Computed values

According to HSE06-D3(BJ)//r2SCAN+rVV10 with a ωB97M-V cluster correction, the etch step (*Ge)2(*GeCl)SiCl + HCl(g) → (*Ge)(*GeCl)SiCl2 + *GeH (HCl breaking the Si-Ge back bond) on Cl-terminated Si<sub>0.5</sub>Ge<sub>0.5</sub>(100)-(2×1) with one Cl per dimer atom (at the Si that starts bonded to Cl at 2.04, Ge at 2.38, Ge at 2.39 and Ge at 2.46 Å, whose 2.38 Å bond breaks, 1.22 nm² cell) (remark: r2SCAN+rVV10 missed its lab check on barriers; one random arrangement of the alloy) has an activation energy from the adsorbed state of 1.88 eV, an energy of the transition state with respect to the infinitely separated reactants of 1.72 eV, a reverse barrier height of 1.43 eV and an overall activation energy (maximum energy increase from any state to any subsequent state) of 1.88 eV.
According to ωB97M-V//r2SCAN+rVV10, the reaction C6H4N3* + H2 → benzotriazole + H* at a full inhibitor layer of benzotriazole (bound by benzotriazole + NH2* → C6H4N3* + NH3; 3.4 per nm²) on amorphous Si<sub>3</sub>N<sub>4</sub> film surface with NH<sub>2</sub> and NH site densities of 4.3 and 4.3 nm⁻², respectively (1.16 nm² cell) (remark: r2SCAN+rVV10 missed its lab check on layers' densities and losses; its edge-sharing tetrahedra may be unusually reactive; one patch of a glass that a learned potential made; the slab has a lower form) has an activation barrier from the adsorbed state of 2.59 eV, an energy of the transition state with respect to the separated reactants of 2.42 eV, an energy change of reaction from isolated reactants to adsorbed products of 0.11 eV, a reaction energy from the separated reactants to the separated products of 1.32 eV and a byproduct desorption energy, E<sub>des</sub> of 1.22 eV.